Computed values

PBEsol0 run on NaLiFe2F6 (space group Amm2, no. 38), ferromagnetic (100) planes stacked antiferromagnetically finished: magnetic moment = 0.00 μB per atom
GGA-PBEsol run on Co6PtNi (space group P-6m2, no. 187), uniaxial [0001] strain of +1.6% finished: magnetic moment = 1.36 μB per atom
r²SCAN run on SrCu3Cr4O12 (space group Im-3, no. 204) finished: magnetic moment = 0.25 μB per atom
r²SCAN run on Mo5S4Se6 (space group P-3m1, no. 164), cell parameters taken from Sn5S4Se6 finished: magnetic moment = 0.67 μB per atom
LDA run on CoZnSiO4 (space group Imma, no. 74) finished: magnetic moment = 0.00 μB per atom
GGA-PBE run on vanadium(IV) selenide (VSe2), atomically thin sheet, -0.5% uniaxial strain along the shortest lattice vector (remark: not the ground state; doubtful) finished: magnetic moment = 0.20 μB per atom
MS2 run on Ge2V3C3Sn2 (space group P3m1) finished: magnetic moment = 0.56 μB per atom
r2SCAN+rVV10 run on Re2O4Cl5 (space group P1, no. 1), +1.5% equibiaxial strain in (001), other strain components zero finished: magnetic moment = 0.09 μB per atom
GGA-PBE run on Mn2PbSn2 (space group Cmce, no. 64) finished: magnetic moment = 1.26 μB per atom
PBE+D3(BJ) run on CuAl2SiO6 (space group P-3m1, no. 164) finished: magnetic moment = 0.10 μB per atom
GGA-PBEsol run on Fe6CoPt (space group P4/mmm), +1.6% biaxial strain in the (100) plane finished: magnetic moment = 2.27 μB per atom
r²SCAN run on NiInF5 (space group Cmcm, no. 63) finished: magnetic moment = 0.00 μB per atom
GGA-PBE run on Zr4Mn2In5 (space group P2/m, no. 10) finished: magnetic moment = 0.22 μB per atom
GGA-PBEsol run on AgCuCoSn (space group F-43m, no. 216), cell parameters taken from AgCuAuSn finished: magnetic moment = 0.30 μB per atom
WC run on L21 MnCo2Ge finished: magnetic moment = 1.25 μB per atom; vs expt.: saturation moment per atom 1.23 μB (Heusler)
PBE+U run on RbK2CrO3 (space group C2/m) finished: magnetic moment = 0.00 μB per atom
WC run on CoCuAl2 (space group P4/mmm, no. 123) finished: magnetic moment = 0.11 μB per atom
GGA-PBE run on VPBr, atomically thin sheet finished: magnetic moment = 0.13 μB per atom
LDA run on iron diiodide (FeI2), atomically thin sheet finished: magnetic moment = 1.33 μB per atom
LDA run on IrMn (space group P4/mmm, no. 123), uniaxial [110] strain of +1.5% (remark: doubtful) finished: magnetic moment = 0.37 μB per atom
r²SCAN run on Cr2SeTe (space group P4mm, no. 99) finished: magnetic moment = 0.16 μB per atom
PBE+U run on Cr4Sb2O9 (space group Pbam, no. 55) finished: magnetic moment = 0.80 μB per atom
rev-vdW-DF2 run on Ni2Cl3Br (space group C2/m), +2% biaxial strain in the (001) plane finished: magnetic moment = 0.67 μB per atom
GGA-PBEsol run on TaV3O8 (space group Cmmm, no. 65) finished: magnetic moment = 0.33 μB per atom